Simulation summary

| formula | symmetry | system | theory | average nearest-neighbor distance ⟨d_NN⟩ [Å] | film thickness t from the outermost nuclear positions [Å] | minimum nearest-neighbour distance [Å] |
|---|---|---|---|---|---|---|
| bcc iron (110) | Im-3m | 13.8-Å-thick slab | PBEsol | 2.418 | 11.85 | 2.417 |